DFT results

Q: What does PBEsol give for the (100) surface of melilite-type Be2Y2SiO7 (7.3 Å thick film)?
A: The conduction band minimum below the vacuum level is 1.60 eV.

Task: estimate the HSE06 result for a (010) thin film of SrTa2O6 (≈8-Å-thick layer, indices in the ordered crystal's lattice basis).
Answer: conduction band minimum below the vacuum level 2.17 eV

Task: estimate the r²SCAN result for the (110) surface of Sc4OsCl4 (C2/c) (15.9 Å film).
Answer: conduction band minimum below the vacuum level 2.66 eV

Q: What does r²SCAN+rVV10 give for the (100) surface of CaMnF6 (No. 12) (3.9 Å thick film)?
A: The conduction band minimum below the vacuum level is 5.69 eV.

Q: What does HSE06 give for the (001) surface of Pb2O3 (No. 62) (8.8 Å thick film)?
A: The conduction band minimum below the vacuum level is 3.76 eV.

Q: What does HSE06 give for the (11-20) surface of FrZnBi (No. 187) (9.4 Å thick film)?
A: The conduction band minimum below the vacuum level is 2.50 eV.

Task: estimate the PBEsol result for the (11-20) surface of MgCdTe2 (No. 160) (9.2 Å thick film).
Answer: conduction band minimum below the vacuum level 3.65 eV

Task: estimate the r²SCAN result for the (10-11) surface of ilmenite-type ZnSnO3 (R-3) (17.5 Å film).
Answer: conduction band minimum below the vacuum level 5.18 eV

Task: estimate the HSE06 result for the (11-20) surface of CdCN2 (No. 166) (12.3 Å thick film).
Answer: conduction band minimum below the vacuum level 2.24 eV

Task: estimate the HSE06@PBE result for a sheet of MoSeTe (P63mc) (2 layers) (remark: doubtful).
Answer: conduction band minimum below the vacuum level 3.12 eV

Q: What does HSE06 give for the (11-20) surface of BaTlAs (No. 156) (6.9 Å thick film)?
A: The conduction band minimum below the vacuum level is 2.43 eV.

Q: What does LDA give for a freestanding sheet of NaSnBr3 (No. 36) (2-layer)?
A: The conduction band minimum below the vacuum level is 4.35 eV.

Q: What does HSEsol give for the (100) surface of CuHgSI (Pna21) (10.6 Å film)?
A: The conduction band minimum below the vacuum level is 3.83 eV.

Task: estimate the HISS result for the (010) surface of Ta2SnO6 (No. 12) (7.7 Å thick film).
Answer: conduction band minimum below the vacuum level 2.47 eV

Q: What does GAM give for a freestanding sheet of Ge3S2I2 (No. 12) (1L)?
A: The conduction band minimum below the vacuum level is 3.74 eV.

Q: What does r²SCAN give for the (001) surface of RbAuBr4 (No. 14) (4.4 Å thick film)?
A: The conduction band minimum below the vacuum level is 5.11 eV.